DFT results

rev-vdW-DF2 predicts that Ti4Se3Te5 (Cm) has a mean density of states in a window of roughly ±0.4 eV centred on EF of 0.690 states/eV per atom.

HSE06 gives SrLa2HfO6 (R-3, no. 148) a lattice parameter a of 6.115 Å, a lattice parameter c of 14.66 Å, a ρ of 6.716 g/cm3 and an average nearest-neighbour interatomic distance of 2.179 Å.